Computed values

Crystal  System  Method  Remark  Initial-state ΔBE(O 1s) vs. the O mean in the defect-free film [eV]  ΔEB(O 1s, initial state) with respect to the same site in the defect-free cell [eV]
low-density a-InGaZnO4 (ρ = 5.53 g/cm³)  O atom (bonded to 3 In and 1 Ga; to 3 In without the defect; 3.89 Å from the defect) at an O vacancy (charge 0; the missing O was bonded to 1 In, 1 Ga and 2 Zn; nearest metals In at 1.9 Å, Zn at 2.0 Å, Zn at 2.2 Å, Ga at 2.3 Å and Zn at 3.6 Å)  r2SCAN  not checked against measurements; a learned potential made the glass; with the core hole its sign may differ  0.19  0.29
non-crystalline In–Ga–Zn oxide with [In]:[Ga]:[Zn] = 1:3:6  O atom (bonded to 3 Zn; 3.56 Å from the defect) at interstitial H (charge -1; as H on metal; nearest metals Zn at 1.7 Å, Zn at 1.7 Å, Zn at 2.9 Å, Ga at 3.0 Å and Zn at 3.3 Å)  r2SCAN  not checked against measurements; a learned potential made the glass; usually not the lowest form at this charge; includes a lasting rearrangement of the glass; without the cell's charged background, about 0.2 eV higher per unit of positive charge; with the core hole its sign may differ  -0.37  -0.08
amorphous In-Ga-Zn oxide (In:Ga:Zn = 10:1:1)  O atom (bonded to 4 In; 3.28 Å from the defect) at an O vacancy (charge 0; the missing O was bonded to 3 In; nearest metals In at 1.5 Å, In at 1.9 Å, In at 2.6 Å, In at 3.0 Å and In at 3.5 Å)  r2SCAN  not checked against measurements; a learned potential made the glass; with the core hole its sign may differ  -0.10  -0.05
non-crystalline In–Ga–Zn oxide with [In]:[Ga]:[Zn] = 4:2:3  O atom (bonded to 1 In and 2 Ga; to 2 In and 1 Ga without the defect; 3.94 Å from the defect) at an O vacancy (charge +2; the missing O was bonded to 1 In, 1 Ga and 2 Zn; nearest metals Zn at 2.3 Å, Zn at 2.3 Å, Ga at 2.9 Å, Ga at 3.2 Å and In at 3.7 Å)  r2SCAN  not checked against measurements; a learned potential made the glass; includes a lasting rearrangement of the glass; without the cell's charged background, about 0.2 eV higher per unit of positive charge; with the core hole its sign may differ  -0.54  -0.25